First-principles data

Compound; Symmetry; Method; Remark; Result
Rb2PdH4; P42/mnm; DFT-PBEsol; -; "direction-averaged optical dielectric constant 2.914; long-wavelength index of refraction (isotropic average) 1.707; linear birefringence (e-ray index minus o-ray index) 0.029"
AgCuAl2Se4; I-42m; DFT-PBEsol; doubtful; "direction-averaged optical dielectric constant 8.267; average κ_L at 300 K 2.546 W/mK; in-plane (⊥ c) lattice thermal conductivity at 300 K 2.868 W/mK; c-axis κ_lat at 300 K 1.902 W/mK; mean phonon thermal conductivity κ_ph at 300 K, excluding phonon-isotope scattering 2.571 W/mK; long-wavelength index of refraction (isotropic average) 2.875"
Bi6O8S; R-3; DFT-r2SCAN; -; "direction-averaged optical dielectric constant 6.213; long-wavelength index of refraction (isotropic average) 2.493"
SrHfNb₂O₈; #12; DFT-PBEsol; -; "direction-averaged optical dielectric constant 3.607; long-wavelength index of refraction (isotropic average) 1.899"